Simulation summary

[r2SCAN+rVV10] α-cristobalite SiO2(101) with 4.9 single silanols per nm², band of the O-H stretch of hydrogen-bonded OH bonded to Si (one mode per cell) at the reacting site after the step O-H* + Hf(OEt)4 → O-Hf(OEt)3* + EtOH, 1.6 nm² cell (remark: such values missed their lab check in r2SCAN+rVV10; the product may have lower forms): ω_harm = 3079 cm^-1, harmonic wavenumber with deuterium substituted for hydrogen = 2252 cm^-1